Calculated properties

| crystal | symmetry | functional | result |
|---|---|---|---|
| AgTi(SO4)2 | C2/m | r²SCAN+U | valence-band separation Ev1 − Ev2 within the VBM spin channel 0.76 eV |
| RbPbTaS4 | P21/m | r²SCAN+SOC | valence-band spin splitting 0.00 meV; spin-splitting parameter α of the valence band 0.00 eV Å; spin splitting of the conduction band 0.00 meV; CB spin-splitting coefficient α 0.00 eV Å |
| Y3Pt2Al9 | Immm | r2SCAN | average interband contribution to Im(ε) in the 800–2500 nm range 27 |
| Ag5Zn3 | P4/mmm | r2SCAN | reflectivity for light of wavelength 450 nm 59 %; reflectivity for light of wavelength 550 nm 80 %; reflectivity for light of wavelength 633 nm 93 %; reflectivity for light of wavelength 650 nm 94 % |
| K2NaCu2Cl6 | C2/m | r²SCAN+rVV10 | formation energy from the elements -1.52 eV atom⁻¹ |
| Cd2TcBr8 | C2/m | r²SCAN+rVV10 | me*[100] 9.3 m₀; electron effective mass me* along the b direction 16 m₀ |
| Ca2AsBr | C2/c | r²SCAN+rVV10 | formation energy from the elements -1.81 eV atom⁻¹ |
| Ca2AlMoO5 | Cc | r²SCAN+U | linear pressure coefficient of Eg 4.4 meV/GPa; theoretical volumetric deformation potential of the energy gap -0.57 eV; theoretical volume deformation potential of the minimum direct band gap -1.04 eV; d ln μ/d ln V of the magnetic moment μ 0.25; inverse volume compressibility 130 GPa |